DFT results

Task: estimate the HSE06 ΔSCF on r2SCAN+rVV10 geometries result for a C atom (bonded to 3 H and C) of intact adsorbed EtOH on hydroxylated monoclinic HfO2(001), with 7.6 bridging OH per nm² (coverage 0.95 per nm²) (remark: not checked against measurements).
Answer: C 1s CLS vs. C bonded to 3 H and C in gas-phase ethanol -0.12 eV

Q: What does r2SCAN ΔSCF on r2SCAN+rVV10 geometries give for a C atom (in C6H18SbSi2Sn; bonded to 3 H and Si; one of 6 alike) of the adsorbed product of the step O-SnCl* + Sb(SiMe3)3 → O-Sn(Sb(SiMe3)2)* + SiMe3Cl (earlier: SnCl2 binds at O-H and loses Cl as HCl) on α-cristobalite SiO2(101) with 4.9 single silanols per nm² (coverage 0.61 per nm²) (remark: not checked against measurements; the product may have lower forms; less sure, as electrons probably drifted into a level that the hole pulls down)?
A: The core-level C 1s binding-energy shift (relative to C bonded to 3 H and Si in gaseous Sb(SiMe3)3) is -0.17 eV and the final-state (screening) part of the C 1s shift (relative to C bonded to 3 H and Si in gaseous Sb(SiMe3)3) is -0.50 eV.

Q: What does r2SCAN ΔSCF on r2SCAN+rVV10 geometries give for a C atom (in C8H12Pt; bonded to 2 H and C, and to Si of the surface) of reacted Pt(MeCp)Me3 (split into C9H15Pt (on N and Si) and H (on N)) on bare (0001) β-Si3N4 (adsorbate coverage of 0.67 per nm²) (remark: not checked against measurements; the surface is metastable, as it has a lower form; other products may be lower)?
A: The core-level C 1s binding-energy shift (relative to C bonded to 3 H and C in gaseous Pt(MeCp)Me3) is -0.52 eV, the initial-state part of the C 1s shift (relative to C bonded to 3 H and C in gaseous Pt(MeCp)Me3) is 1.14 eV and the final-state (screening) part of the C 1s shift (relative to C bonded to 3 H and C in gaseous Pt(MeCp)Me3) is -1.66 eV.

Task: estimate the r2SCAN ΔSCF on r2SCAN+rVV10 geometries result for a C atom (in a molecule with no bond to the surface; bonded to 2 H and 2 C; one of 2 alike) of intact adsorbed BuNH2 on Si(100)-(2×1), with one OH and one H on each dimer, and every OH on the same side of the row (coverage 0.85 per nm²) (remark: not checked against measurements; the surface is metastable, as it has a lower form).
Answer: core-level C 1s binding-energy shift (relative to C bonded to 2 H and 2 C in gaseous BuNH2, a mean over 2 such atoms) -0.97 eV, initial-state part of the C 1s shift (relative to C bonded to 2 H and 2 C in gaseous BuNH2, a mean over 2 such atoms) 0.16 eV and final-state (screening) part of the C 1s shift (relative to C bonded to 2 H and 2 C in gaseous BuNH2, a mean over 2 such atoms) -1.13 eV

Task: estimate the PBEsol ΔSCF on HSE06 geometries result for a C atom (bonded to 2 H at 1.09 Å and 2 Si at 1.93 to 1.97 Å; bonded to the added H; 1.3 Å into the amorphous SiO2 from the interface at the Si face (0001) of 4H-SiC) at interstitial H (charge 0; spin moment 1 μB; 1.5 Å into the amorphous SiO2 from the interface at the Si face (0001) of 4H-SiC) in a stack of nitrided SiO2 on the polar faces of 4H-SiC (remark: atoms' shifts narrowly missed their lab check; one small model of the interface; the mean of any spin-split line; includes a wider rearrangement of the stack; atoms move off their sites; includes this model's interface dipole).
Answer: C 1s core-level shift relative to the mean binding energy inside defect-free 4H-SiC 0.37 eV

Q: What does HSE06 ΔSCF on r2SCAN+rVV10 geometries give for a C atom (in a molecule with no bond to the surface; bonded to 3 H and C; one of 6 alike) of intact adsorbed SiH2(NHtBu)2 on hydroxylated α-Al2O3(0001) slab carrying 15.3 bridging OH groups per square nanometer of surface (adsorbate coverage of 0.73 per nm²) (remark: not checked against measurements)?
A: The core-level C 1s binding-energy shift (relative to C bonded to 3 H and C in gaseous SiH2(NHtBu)2) is -0.73 eV.

Task: estimate the HSE06 ΔSCF on r2SCAN+rVV10 geometries result for a C atom (in C2H5; bonded to 2 H and C, and to Ge of the surface) of reacted GaEt3 (split into C4H10Ga (on Ge) and C2H5 (on Ge)) on bare Ge(100) p(2×2) surface with tilted dimers (adsorbate coverage of 0.78 per nm²) (remark: not checked against measurements; other products may be lower).
Answer: core-level binding-energy shift of C 1s with respect to C bonded to 2 H, C and Ga in GaEt3 vapor -0.79 eV

Task: estimate the HSE06 ΔSCF on r2SCAN+rVV10 geometries result for a C atom (in C12H29N3Ta; bonded to 2 H, N and C; one of 4 alike) of the adsorbed product of the step O-H* + Ta(NtBu)(NEt2)3 → O-Ta(NtBu)(NEt2)2* + HNEt2 on hydroxylated m-ZrO2(-111) at a bridging OH coverage of 4.5 nm⁻² (adsorbate coverage of 0.75 per nm²) (remark: not checked against measurements; the product may have lower forms).
Answer: core-level C 1s binding-energy shift (relative to C bonded to 2 H, N and C in gaseous Ta(NtBu)(NEt2)3, a mean over 6 such atoms) -0.69 eV